Calculated properties

cubic barium zirconium oxide, uniaxially strained by +1.6% along [111] | DFT (LDA) | energy difference ΔE with respect to the unstrained lattice 2.476 meV atom⁻¹ | tension-positive uniaxial stress 3.582 GPa